DFT results

HSE06 run on NbAlO4 (Cmmm) finished: calculated bandgap = 3.05 eV
LDA run on BeCd2S2Te (I-4m2) finished: calculated bandgap = 0.68 eV